DFT results

r2SCAN+rVV10 predicts that a freestanding (100)-oriented rutile TiO2 (P42/mnm) film 6 cation layers thick ((2×2) surface cell of 54 Å², 1 NH3 adsorbed per side) (remark: not checked against measurements) has a surface stress along the cell's 5.90 Å edge (positive if tensile) of 1.61 N/m, a surface stress perpendicular to the cell's 5.90 Å edge (positive if tensile) of -1.28 N/m and a magnitude of the shear surface stress along the cell's 5.90 Å edge of 0.00 N/m.

rev-vdW-DF2//r2SCAN+rVV10 predicts that the etch step (*O)3Si(OH) + HF(g) → (*O)2SiF(OH) + *OH (HF breaking the Si-O back bond, with a neighbouring group of the surface as the proton's relay) on SiO2 (amorphous, free surface OH: 1.4 nm⁻²) (Si site with initial Si-O bond lengths of 1.62, 1.63, 1.65 and 1.66 Å, cleavage of the 1.63 Å bond, 1.45 nm² surface cell) (remark: r2SCAN+rVV10 missed its lab check on barriers; one patch of a glass that a learned potential made; one site of one small amorphous model; other bonds change too; the surface is metastable, as it has a lower form) has an activation barrier (from the adsorbed state) of 1.42 eV, a transition-state energy (relative to the separated reactants) of 1.04 eV and a reverse barrier of 2.29 eV.

transition-state theory on rev-vdW-DF2//r2SCAN+rVV10 predicts that the reaction OH* + toluidine → C7H8N* + H2O (toluidine = p-toluidine) on amorphous HfO2 with 6.7×10¹⁴ OH/cm² (1.19 nm² surface unit cell, gas-phase pressure of 10 Pa) (remark: not checked against measurements; one patch of a glass that a learned potential made; with estimated vibrations) has a Arrhenius activation energy of desorption of the gaseous product (250 °C) of 0.83 eV and a log10 of the rate constant of desorption of the gaseous product in s⁻¹ (250 °C) of 8.7.

rev-vdW-DF2 gives the Ta(NH3)Br adsorbate on an ε-TaN(10-11) slab with N termination (remark: this method missed its lab check) a formation energy (against Ta(s), HBr(g), NH3(g) and H2(g)) of -2.72 eV.

r2SCAN with semicore states gives a Zn atom (bonded to 4 O at 1.91 to 1.99 Å) in amorphous-phase InGaZnO4 (non-defective cell, melt-quench realization 1) (remark: such values missed their lab check; a learned potential made the glass) a quadrupole coupling C_Q of ⁶⁷Zn of 22.7 MHz.

RPBE ΔSCF on r2SCAN+rVV10 geometries predicts that an N atom (bonded to 2 H and N, and to Cu of the surface; one of 2 alike) of intact adsorbed N2H4 on bare (111)-oriented copper surface (coverage = 1.14/nm2) has a core-level N 1s binding energy (from the Fermi level, calibrated to one measured line) of 400.89 eV.

harmonic transition-state theory on r2SCAN+rVV10//rev-vdW-DF2 predicts that the reaction SiH2OH* → SiH2* + OH* on Ru(0001) (remark: the same calculation in rev-vdW-DF2 missed its lab check on barriers; a bond is so stretched that an adsorbate may be little more than its pieces; the barrier may be far too high, as the path may not begin at the reactant's lowest pose) has a log10 of the forward rate constant in s⁻¹ (200 °C) of -0.6, a log10 of the forward rate constant in s⁻¹ (300 °C) of 1.6 and a log10 of the forward rate constant in s⁻¹ (400 °C) of 3.1.

r2SCAN gives an O atom (bonded to 4 In at 2.20 to 2.27 Å) in amorphous In-Ga-O with In:Ga = 2:1 (non-defective cell, melt-quench realization 1) (remark: such values missed their lab check; a learned potential made the glass) a quadrupole coupling C_Q of ¹⁷O of 2.57 MHz and a field-gradient asymmetry η of 0.44.